DFT results

GGA-PBE gives a neutral Nb vacancy in NbWSe2S2 (space group P3m1) (24-atom cell, from the pure elements) (remark: doubtful: it includes the strain energy of another functional's geometry) a defect formation enthalpy ΔH$_f$ of 4.33 eV. PET-OMat-S (machine-learned potential) predicts that a neutral H interstitial in Si3Ge2Sn (space group P3m1) (24-atom cell, from the pure elements) has a defect formation enthalpy ΔH$_f$ of 1.17 eV. AM05 predicts that neutral C$_{i}$ in Si$_5$C$_3$ (space group P-43m) (C-rich limit, 32-atom supercell) (remark: doubtful: it includes the strain energy of another functional's geometry) has a defect formation enthalpy ΔH$_f$ of 2.15 eV. RPBE predicts that neutral V$_{Ti}$ (site 1 of 2) in Ti$_4$ZnSiC$_2$ (space group P-6m2) (vs. pure elements, 32 atoms/cell) (remark: doubtful: it includes the strain energy of another functional's geometry) has a defect formation enthalpy ΔH$_f$ of 5.12 eV. GGA-PBE gives neutral Ba$_{i}$ in BaSr$_3$F$_8$ (space group Pm-3m) (vs. pure elements, 24 atoms/cell) a defect formation enthalpy ΔH$_f$ of 4.80 eV. rVV10 gives a neutral Te vacancy (next to 3 Ge and 3 Sb) in Ge2SbAlTe5 (space group P3m1) (36-atom cell, from the pure elements) (remark: doubtful) a defect formation enthalpy ΔH$_f$ of 1.71 eV. r²SCAN gives neutral O$_{i}$ in Ge (space group P-3m1) ((0001) biaxial strain ε = +1.5%, 36-atom cell, relative to the pure elements) (remark: doubtful: it includes the strain energy of another functional's geometry) a defect formation enthalpy ΔH$_f$ of -1.55 eV. GGA-PBE predicts that neutral P$_{Ga}$ in CuAu-ordered Ga$_2$PAs (space group P-4m2) ((001) biaxial strain ε = +1%, 32-atom cell, relative to the pure elements) has a defect formation enthalpy ΔH$_f$ of 2.45 eV. LDA predicts that neutral C$_{i}$ in fcc Ir (space group Fm-3m) (vs. pure elements, 27 atoms/cell) (remark: doubtful: it includes the strain energy of another functional's geometry) has a defect formation enthalpy ΔH$_f$ of 1.95 eV. GGA-PBE predicts that neutral C$_{i}$ in Be$_4$ReGa (space group F-43m) (vs. pure elements, 24 atoms/cell) (remark: doubtful: it includes the strain energy of another functional's geometry) has a defect formation enthalpy ΔH$_f$ of 1.52 eV. MACE-MPA-0 (machine-learned potential) predicts that neutral V$_{Hf}$ (4-fold site) in Hf$_2$SnSiO$_8$ (space group I-4m2) (vs. pure elements, 24 atoms/cell) has a defect formation enthalpy ΔH$_f$ of 16.82 eV. LDA gives neutral Bi$_{In}$ (site 1 of 2) in BiIn$_2$GaO$_6$ (space group R3) (vs. pure elements, 30 atoms/cell) (remark: doubtful: it includes the strain energy of another functional's geometry) a defect formation enthalpy ΔH$_f$ of 0.82 eV.